Simulation summary

Calculations on LaAuO2 (R-3m) with N12 yield a volume per atom of 18.9 Å3/atom.
With MACE-MPA-0 (machine-learned potential), we obtain for pyrochlore Lu2V2O7 (Fd-3m) (at 9 GPa) a volume per atom of 10.8 Å3/atom.
With DFT-PBEsol, we obtain for YCuZn (C2/m, No. 12) a heat of formation of -0.33 eV/atom.
Calculations on AgO2F6 (P-1, No. 2) (pressurized to 1 GPa) with rVV10 yield a volume per atom of 12.4 Å3/atom.
Calculations on BaMg2SeS2 (Immm, No. 71) (uniaxial [001] strain of -3%) with optB88-vdW yield a volume per atom of 24.6 Å3/atom.
With DFT-PBEsol, we obtain for LaCu3 (R-3m) a DOS near E_F (about ±0.2 eV) of 0.618 states/eV per atom, a mean Fermi velocity ⟨v_F⟩ of 4.249 10⁵ m/s, a Hill shear modulus of 30.32 GPa, a Hill-averaged Young's modulus of 81.39 GPa, a C11 of 155.1 GPa and a C12 of 69.62 GPa.
With r²SCAN+D4, we obtain for Na4InI5 (Immm, No. 71) a computed min. direct gap of 2.646 eV.
Calculations on Pb4Cd2Se5Te (P-3m1) with DFT-PBEsol yield a heat of formation of -0.48 eV/atom.
With DFT-PBEsol, we obtain for BaMoO4 (I4_1/amd, No. 141) (remark: doubtful) a hole effective mass (harmonic mean over directions) of 2.537 m0.
Calculations on Hf2SnAs3 (P-4m2) with DFT (LDA) yield a DOS near E_F (about ±0.2 eV) of 0.317 states/eV per atom.
With DFT-r2SCAN, we obtain for NbW2 (Cmme, No. 67) a DOS near E_F (about ±0.2 eV) of 0.459 states/eV per atom, a ħω_p (directional average) of 6.334 eV and a ⟨ρλ⟩ (orientational average) of 9.797 10⁻¹⁶ Ω m².
With DFT-HSE06, we obtain for GaAlNP (R3m) (+1% biaxial strain in the (0001) plane, other dimensions held) an E_strain of 2.413 meV atom⁻¹ and a direction-averaged in-plane stress σ_ip (positive for tension) of 2.522 GPa.
Calculations on Fe4Pt5 (I4/mmm, No. 139) with DFT (LDA) yield a DOS near E_F (about ±0.2 eV) of 1.221 states/eV per atom, a spin polarization near the Fermi level of -51.44 % and a largest on-site spin moment of 2.823 μ_B.
With SevenNet-0 (machine-learned potential), we obtain for Ga3AlPN3 (Pm, No. 6) (uniaxial [100] strain of +1.6%) a volume per atom of 13.6 Å3/atom.
Calculations on Ga2SeTe2 (Imm2, No. 44) (under biaxial strain of +3% in the (001) plane, other dimensions fixed) with DFT-PBEsol (remark: doubtful) yield a static relative permittivity of 13.4.
Calculations on Ba3Mg3Sb2AsH3 (R3, No. 146) with DFT-PBEsol yield a heat of formation of -0.80 eV/atom.